Calculated properties

r2SCAN + transition-state theory with r2SCAN vibrations run on calcium monosilicide (CaSi) in No. 63, 0.2 at.% excess Si (remark: this method missed its lab check on diffusion in compounds; a lower path may exist; uses lower magnetic states in which it wasn't relaxed) finished: Arrhenius activation energy at 300 °C of the net-transport (not tracer) diffusivity of Si (along a) = 1.00 eV, log10 of the net-transport (not tracer) diffusivity of Si in cm²/s at 100 °C (along a) = -19.9, log10 of the net-transport (not tracer) diffusivity of Si in cm²/s at 300 °C (along a) = -15.1, log10 of the net-transport (not tracer) diffusivity of Si in cm²/s at 400 °C (along a) = -13.8, prefactor of the net-transport (not tracer) diffusivity of Si (along a) = 4e-07 cm²/s, activation volume of the net-transport (not tracer) diffusivity of Si (along a) = 1.07 atomic volumes